Simulation summary

crystal; space group; functional; formation energy [eV per atom]
Y2InS; R-3m; SOGGA; -1.31
TiOs2Sn; Fm-3m; PET-MAD-S 1.6 (machine-learned potential); -0.34